Simulation summary

formula, case, functional, remark, result
interstitial H in amorphous In-Ga-Zn oxide (In:Ga:Zn = 2:1:2), mean over samples, HISS, "a learned potential made the glass; not checked against measurements; some of its traps are shallow in r2SCAN, and may ionise in a larger cell", "trap depth below EC of the (+1/-1) level, with the energetically preferred site taken for each charge -0.49 eV"
amorphous InGaZnO4 (cooled at 3 K/ps), "O atom (neighbours In at 2.19 Å (which has 5 O), In at 2.21 Å (5 O), In at 2.23 Å (5 O), In at 2.32 Å (6 O); 2.64 Å from the defect) at an O vacancy (charge +1; the missing O was bonded to 2 In and 1 Zn; nearest metals Zn at 1.9 Å, In at 2.0 Å, In at 2.0 Å, Ga at 3.3 Å and Zn at 3.6 Å)", HSE06 on r2SCAN geometries, not checked against measurements; a learned potential made the glass; this form is never the stable one in HSE06, ¹⁷O a_iso -116 MHz; smallest-magnitude ¹⁷O A-tensor principal component -101 MHz; principal ¹⁷O hyperfine coupling constant of intermediate magnitude -102 MHz; principal ¹⁷O HFCC (largest in magnitude) -145 MHz
gas-phase dissociative ionization e⁻ + SiCl(NMe2)3 → Si(NMe2)3⁺ + Cl + 2 e⁻, -, ωB97M-V//ωB97X-D3(BJ), not checked against measurements, thermochemical threshold at 0 K 9.99 eV
the gas-phase dissociative ionization e⁻ + MnI(CO) → MnI + CO⁺ + 2 e⁻, -, ωB97M-V//ωB97X-D3(BJ), "not checked against measurements; unsure, as CCSD(T) disagrees", thermochemical threshold at 0 K 14.86 eV